Within a learned potential, on slabs that it relaxed and DFT didn't, Ti3Al7 (I41/amd) is found to have an area-weighted surface energy of the Wulff shape (MLIP-relaxed slabs, no DFT relaxation) of 1.52 J/m^2, a Wulff area fraction of the main facet family from slabs relaxed with a machine-learning potential but not with DFT of 83.6 %, a Wulff shape flatness (MLIP-relaxed slabs, no DFT relaxation) of 1.03, an equilibrium morphology elongation (slabs optimised with an ML potential, not with DFT) of 1 and a sphericity Ψ of the Wulff construction from slabs optimized with a machine-learned interatomic potential and not with DFT of 0.90.

Cu2Cd Laves phase (P63/mmc) was studied in r²SCAN, where its shear modulus equals 34 GPa and its Young's modulus equals 92 GPa.

A (111) slab of tetragonal ytterbium tetraboride (P4/mbm) was studied in r2SCAN+rVV10, where its γ_surf equals 2.33 J/m^2.

orthorhombic Os2Si (Pnma) was studied in r²SCAN, where its incompressibility equals 333 GPa.

A (100) slab of tetragonal In2BiSe (I41/amd) was studied in RPBE (remark: relaxed again to a volume 10% larger than its try's), where its OH adsorption energy (RPBE) equals 0.29 eV.

Within r²SCAN, a (001) slab of tetragonal Tb2PtAl4Si2 (I4/mmm) is found to have a work function Φ of 2.58 eV.

Within r²SCAN, ScMn6Si6 (P6/mmm) is found to have an incompressibility of 164 GPa.

Within an optimally tuned hybrid with spin-orbit coupling, chalcopyrite lithium aluminum ditelluride is found to have a computed electronic band gap of 3.49 eV.

Within r²SCAN, CuPtAsS2 (Cmc21) is found to have a net spin moment of 0.00 μB per atom.

Within r2SCAN+U, Ca3NbV12O32 (C2/m) is found to have a density of 3.53 g cm⁻³, an energy relative to competing phases of 42 meV atom⁻¹ and a DOS(E_F) of 0.11 per eV per atom.

Within band alignment in G0W0 (on r2SCAN's bands), a (111) slab of cubic YSc3O6 (Ia-3) is found to have a quasiparticle ionisation energy (IE) from G_0W_0 of 7.61 eV and an electron affinity χ of the lowest-energy surface from G_0W_0 of 1.35 eV.

Within HSE, rhombohedral BaPb3Te4 (R-3m) is found to have a computed electronic band gap of 1.55 eV.